formula & space group & functional & mean atomic volume [Å³/atom] \\
\hline
SnCSi₁₄ & P4̄2m & GGA-PBEsol & 19.2 \\